## AlBIn₂Sb₄ in #38
r2SCAN results
volume: 29 Å³ per atom

## Ga₂In₃Lu₃Ni in #189
PBEsol results
volume: 20 Å³ per atom

## Hf₂Te₆Ti in #12, +1% isotropic strain within the (100) plane
r2SCAN+D3(BJ) results
calculated band gap: 0.0 eV

## La6FeCoC8 in P-1
r2SCAN results
formation energy: -0.3 eV per atom

## BiMn₂Rh₃ in #164
PBEsol results
net magnetic moment: 1.5 μB per atom

## TiRhCoGe in R3m
PBEsol results
remark: doubtful: the gap is so narrow that the bands may be inverted
mean electron effective mass: 0.61 electron masses

## Hf₂Mn₃Mo in #166
MACE-MPA-0 (machine-learned potential) results
elastic constant C44: 50.04 GPa
Poisson's ratio (Hill average): 0.350
longitudinal speed of sound in a polycrystal: 4.808 km/s
transverse speed of sound in a polycrystal: 2.310 km/s
elastic Debye temperature: 312.5 K

## C₆FeGe₂N₆ in #147
HSE06 results
remark: doubtful: the cell's symmetry or starting geometry may have kept it from a lower structure
calculated band gap: 5.0 eV